With r2SCAN meta-GGA, we obtain for GaPt3Ba3 (No. 2) a unit-cell parameter a of 4.482 Å, a unit cell dimension b of 6.373 Å and a unit-cell edge length c of 15.05 Å.
With r2SCAN meta-GGA, we obtain for a (110) slab of Zn2CuRu (No. 225) (film thickness 8.3 Å) a ⟨dNN⟩ of 2.532 Å, an extent of the slab's atomic coordinates along the surface normal of 6.623 Å and a minimum interatomic distance of 2.512 Å.